Simulation summary

trigonal tin platinum sulfide (Sn<sub>3</sub>PtS<sub>8</sub>) in P-3m1, trigonal, on the lattice of Sn3PtSe8 by SCAN -> computed smallest direct gap 0.917 eV
rhombohedral lithium vanadium niobium sulfide (Li<sub>2</sub>VNbS<sub>6</sub>) in R-3, rhombohedral by DFT (PBEsol) -> formation enthalpy -0.88 eV/atom
tetragonal sodium manganese cobalt arsenide (Na<sub>2</sub>MnCoAs<sub>2</sub>) in P-4m2, tetragonal, +0.8% biaxial strain in the (110) plane by MACE-MPA-0 (machine-learned potential) -> strain energy per atom 0.483 meV per atom, avg. in-plane stress (+ = tension) 0.495 GPa
orthorhombic AlGa<sub>2</sub>P<sub>2</sub>As in Imm2, orthorhombic by revPBE -> atomic volume 22.5 Å^3/atom
cubic iron chromium telluride (FeCr<sub>2</sub>Te<sub>4</sub>) in Fd-3m, cubic by HSE06 hybrid DFT -> computed VBM–CBM gap 0.00 eV
BiAlAg2Co2 in P3m1 by SevenNet-l3i5 (machine-learned potential) -> bulk modulus B 73 GPa
monoclinic GeSi<sub>2</sub>N<sub>4</sub> in Cc, monoclinic, -0.5% biaxial strain in the (010) plane by DFT (PBE) -> maximum distance from Ge to its first-shell neighbors 1.867 Å, strain perpendicular to the (010) plane 0.293 %
cubic magnesium manganese oxide (Mg<sub>3</sub>MnO<sub>4</sub>) in Pm-3m, cubic by DFT (PBEsol) -> atomic volume 9.7 Å^3/atom
orthorhombic Ni<sub>2</sub>GeSi in Pmn2<sub>1</sub>, orthorhombic by PET-OMat-S (machine-learned potential) (remark: without LO-TO splitting) -> ω<sub>max</sub>(Γ) 383 1/cm
orthorhombic PdCuAuSn intermetallic in Pmm2, orthorhombic, -2.4% biaxial strain in the (100) plane by r2SCAN meta-GGA -> lattice parameter a 4.645 Å, length of lattice vector b 5.846 Å, c-axis length 4.736 Å, theoretical density 12.54 g/cm3, average nearest-neighbour interatomic distance 2.715 Å, shortest Pd–X distance (X in the first shell) 2.710 Å
CaCdCl4 in C2/m by PBE+D3(BJ) -> minimum optical phonon frequency ω<sub>min</sub> at the Γ point (imaginary modes negative) 54.70 1/cm
tetragonal cesium rhenium phosphide (CsRe<sub>2</sub>P<sub>2</sub>) in I4/mmm, tetragonal by DFT-LDA -> minimum optical phonon frequency ω<sub>min</sub> at the Γ point (imaginary modes negative) 66.99 1/cm